LDA predicts that Pca2₁ HfO2 with 6.25% La on cation sites, compensated by vacancies on 1.56% of O sites ((111) film, -2% biaxial strain, Hf30La2O63 SQS cell, single domain, axis 1 = long axis, axis 3 ∥ P (fluorite reference)) (remark: not checked against measurements) has an elastic stiffness C44 of 93 GPa, an elastic stiffness C55 of 92 GPa and an elastic stiffness C66 of 128 GPa.
rev-vdW-DF2 predicts that the band of the O-H stretch of weakly hydrogen-bonded OH bonded to two Al (mixed with the O-H stretch of hydrogen-bonded OH bonded to two Al; one mode per cell) at the reacting site before the step O-H* + O-MoF5* → (O)2MoF4* + HF (earlier: MoF6 binds at O-H and loses F as HF) on hydroxylated α-Al2O3(0001) surface with 15.3 bridging OH groups per nm² (A_cell = 1.4 nm²) has an average bond length for the stretching mode of 0.973 angstrom.
r2SCAN+rVV10 on rescaled r2SCAN geometries gives F at a vacancy trap on the Al sublattice of RhAl in Pm-3m, cubic (F neighbouring 8 Rh and 6 Al, vacancy creation included, F from HF precursor giving off H2, Al removed to its elemental phase) (remark: not checked against measurements) a solution energy without ZPE correction of 4.18 eV and a solution energy with zero-point vibrational energy (ZPVE) evaluated at the r2SCAN level of 4.09 eV.
PBEsol on HSE06 geometries gives a complex of N incorporated on the O sublattice and H at an interstitial site in cassiterite (SnO2) (charge +1, spin 1/2, about Cs symmetry, nucleus: Sn with 5 O at 2.03 to 2.07 Å and 1 N at 2.13 Å, 2.13 Å from the atom with the most spin) (remark: a lower, rearranged state exists; the isotropic part lacks core polarization) an isotropic component of the tin-119 hyperfine tensor of 262 MHz and an A_dip(¹¹⁹Sn) (A∥ = A_iso + 2A_dip) of 6.72 MHz.
PBE0-D3(BJ) predicts that gaseous V(OSiMe3)4 has a shortest V-O bond in the coordination sphere of the central atom of 1.758 angstrom, an upper end of the range of central V to ligand O distances of 1.782 angstrom, a q_IAO of the central V of 1.56 e and a QTAIM atomic charge q(V) at the central atom of 2.22 e.
ωB97M-V//r2SCAN+rVV10 predicts that the reaction C5H7O2* + H2O → Hacac + OH* at a full inhibitor layer of acetylacetone (enol) (bound by Hacac + OH* → C5H7O2* + H2O; 3.1 per nm²) on amorphous Ta2O5 with 4.7×10¹⁴ OH/cm² (slab cell with a surface area of 1.27 nm²) (remark: r2SCAN+rVV10 missed its lab check on layers' densities and losses; one patch of a glass that a learned potential made; the slab has a lower form) has a ΔEr for forming the adsorbed products from the non-interacting reactants of -0.38 eV, a ΔE, separated reactants → separated products of 1.25 eV, a net reaction energy with reactants and products at infinite separation and the surface annealed of 1.07 eV and a reaction energy for desorption of the gaseous product of 1.63 eV.
ωB97M-V//ωB97X-D3(BJ) predicts that the gas-phase dissociative ionization e⁻ + SbO(OH)2 → SbO(OH) + OH⁺ + 2 e⁻ (remark: not checked against measurements) has a thermochemical threshold at 0 K of 14.91 eV.
a collision-limit estimate on r2SCAN-D4//PBE0-D3(BJ) gives the gas-phase reaction SiH3(SMe) → SiH3 + SMe (remark: not checked against measurements) a common logarithm of an upper bound on the high-pressure-limit rate constant in s⁻¹ at 200 °C of -18.6, a common logarithm of an upper bound on the high-pressure-limit rate constant in s⁻¹ at 300 °C of -12.3 and a common logarithm of an upper bound on the high-pressure-limit rate constant in s⁻¹ at 400 °C of -7.8.
r2SCAN gives B at a vacancy trap on the Rh sublattice of RhSi in Pnma, orthorhombic (B adjacent to 3 Si and 2 Rh) a nearest B–Si separation of 2.06 angstrom, a nearest B–Rh separation of 2.11 angstrom and a distance from B to the nearest ideal Rh lattice site (vacant) of 1.42 angstrom.
rev-vdW-DF2 gives the band of the bend of OH bonded to Si (mixed with the Si-O stretch of OH bonded to Si; the lower in wavenumber of 2 such; 3 modes per cell) at the reacting site before the step O-H* + SiH3(NiPr2) → O-SiH3* + HNiPr2 on SiO2(101) (α-cristobalite, 4.9 single silanols/nm²) (A_cell = 1.6 nm²) (remark: not checked against measurements) an IR intensity per cell from the dynamic dipole normal to the surface of 190 km/mol.
scalar-relativistic MP2 gives the V + Pb system (two neutral atoms in free space) (lowest state found, referenced to the free atoms) (remark: not checked against measurements; lacks spin-orbit coupling, which matters here) a pair potential V(r) at r = 1 Å of 188.7 eV, a pair potential V(r) at r = 1.1 Å of 125.6 eV, a pair potential V(r) at r = 1.2 Å of 84.27 eV, a pair potential V(r) at r = 1.3 Å of 57.02 eV, a pair potential V(r) at r = 1.4 Å of 37.94 eV and a pair potential V(r) at r = 1.5 Å of 25.25 eV.
r2SCAN+rVV10 predicts that the reaction Si-O + HCl → Si-Cl + H-O of one molecule with one Si-O bond in amorphous SiO2 network averaging 1/6 OH group per Si atom (model stoichiometry Si36O75H6) (one typical bond, r = 1.64 Å, θ(Si–O–Si) = 132°, nearest neighbors of attacked Si: 4 O, of leaving O: 2 Si) (remark: the glass is a bond-switching model; includes a lasting rearrangement of the glass) has a ZPVE contribution to the reactant-complex energy (w.r.t. the infinitely separated molecule and glass) of 0.04 eV and a ZPE correction to ΔE_rxn (relative to the separated gas molecule and glass) of 0.14 eV.